Simulation summary

crystal, symmetry, functional, result
Pr2NiO4, I4/mmm, r²SCAN+U, main component Vzz of the EFG tensor at Ni 11.3 ×10²¹ V/m²; η of the EFG at Ni 0.00; size of the Ni NMR quadrupolar coupling CQ 44.2 MHz; highest nuclear quadrupole resonance frequency of nickel 22.1 MHz
Sr6Ge2ON, "P2_1/c, monoclinic", r²SCAN+rVV10, main component Vzz of the EFG tensor at Ge -1.30 ×10²¹ V/m²; η of the EFG at Ge 0.34; size of the Ge NMR quadrupolar coupling CQ 6.18 MHz; highest nuclear quadrupole resonance frequency of germanium 1.02 MHz; main component Vzz of the EFG tensor at O -0.08 ×10²¹ V/m²; η of the EFG at O 1
Rb2ThCl4F2, C2/m, r²SCAN+rVV10, main component Vzz of the EFG tensor at Rb -2.79 ×10²¹ V/m²; η of the EFG at Rb 0.80; size of the Rb NMR quadrupolar coupling CQ 9.00 MHz; highest nuclear quadrupole resonance frequency of rubidium 4.95 MHz; main component Vzz of the EFG tensor at Th -43.6 ×10²¹ V/m²; η of the EFG at Th 0.33
BaPdAgSb2, I-4m2, r²SCAN+rVV10, main component Vzz of the EFG tensor at Sb 24.0 ×10²¹ V/m²; η of the EFG at Sb 0.02; size of the Sb NMR quadrupolar coupling CQ 316 MHz; highest nuclear quadrupole resonance frequency of antimony 94.7 MHz
InH3Br6, "R-3, rhombohedral", r²SCAN+rVV10, main component Vzz of the EFG tensor at H 0.47 ×10²¹ V/m²; η of the EFG at H 0.08; size of the H NMR quadrupolar coupling CQ 0.032 MHz; highest nuclear quadrupole resonance frequency of hydrogen 0.025 MHz
TaGaAl2, I4/mmm, r2SCAN, main component Vzz of the EFG tensor at Ta -25.8 ×10²¹ V/m²; η of the EFG at Ta 0.00; size of the Ta NMR quadrupolar coupling CQ 1975 MHz; highest nuclear quadrupole resonance frequency of tantalum 423 MHz; main component Vzz of the EFG tensor at Ga 12.8 ×10²¹ V/m²; η of the EFG at Ga 0.00
TiPt5, "Cmmm, orthorhombic", r2SCAN, main component Vzz of the EFG tensor at Ti -1.05 ×10²¹ V/m²; η of the EFG at Ti 0.85; size of the Ti NMR quadrupolar coupling CQ 6.29 MHz; highest nuclear quadrupole resonance frequency of titanium 1.24 MHz
CsMgPdCl6, C2, r²SCAN+rVV10, main component Vzz of the EFG tensor at Cs -8.56 ×10²¹ V/m²; η of the EFG at Cs 0.16; size of the Cs NMR quadrupolar coupling CQ 0.710 MHz; highest nuclear quadrupole resonance frequency of cesium 0.152 MHz; main component Vzz of the EFG tensor at Mg 0.51 ×10²¹ V/m²; η of the EFG at Mg 0.78
Rb2PbS2, "P2_1/c, monoclinic", r²SCAN+rVV10, main component Vzz of the EFG tensor at Pb -22.4 ×10²¹ V/m²; η of the EFG at Pb 0.70
As2TeSe2, "R-3m, rhombohedral", r²SCAN+rVV10, main component Vzz of the EFG tensor at Se -7.87 ×10²¹ V/m²; η of the EFG at Se 0.00
BaScPd, "P4/nmm, tetragonal", r2SCAN, main component Vzz of the EFG tensor at Ba 2.61 ×10²¹ V/m²; η of the EFG at Ba 0.00; size of the Ba NMR quadrupolar coupling CQ 14.9 MHz; highest nuclear quadrupole resonance frequency of barium 7.44 MHz; main component Vzz of the EFG tensor at Sc 1.38 ×10²¹ V/m²; η of the EFG at Sc 0.00
Mg2Pd8Se, "Immm, orthorhombic", r2SCAN, main component Vzz of the EFG tensor at Mg -0.36 ×10²¹ V/m²; η of the EFG at Mg 0.28; size of the Mg NMR quadrupolar coupling CQ 1.73 MHz; highest nuclear quadrupole resonance frequency of magnesium 0.512 MHz; main component Vzz of the EFG tensor at Se -6.10 ×10²¹ V/m²; η of the EFG at Se 0.72
Ca5Sb2P, "Pnma, orthorhombic", r²SCAN+rVV10, main component Vzz of the EFG tensor at Sb 3.62 ×10²¹ V/m²; η of the EFG at Sb 0.91; size of the Sb NMR quadrupolar coupling CQ 47.5 MHz; highest nuclear quadrupole resonance frequency of antimony 12.8 MHz; main component Vzz of the EFG tensor at P 2.32 ×10²¹ V/m²; η of the EFG at P 0.23
C10H5BrCl2N2, "P2_1, monoclinic", r²SCAN+rVV10, main component Vzz of the EFG tensor at Br 79.3 ×10²¹ V/m²; η of the EFG at Br 0.16; size of the Br NMR quadrupolar coupling CQ 592 MHz; highest nuclear quadrupole resonance frequency of bromine 297 MHz
La7Co2Bi3, "Cmmm, orthorhombic", r²SCAN+rVV10, main component Vzz of the EFG tensor at Co -7.68 ×10²¹ V/m²; η of the EFG at Co 0.58; size of the Co NMR quadrupolar coupling CQ 78.0 MHz; highest nuclear quadrupole resonance frequency of cobalt 16.1 MHz
Cr3Mn, P4/mmm, r2SCAN, main component Vzz of the EFG tensor at Mn 0.49 ×10²¹ V/m²; η of the EFG at Mn 0.00; size of the Mn NMR quadrupolar coupling CQ 3.92 MHz; highest nuclear quadrupole resonance frequency of manganese 1.18 MHz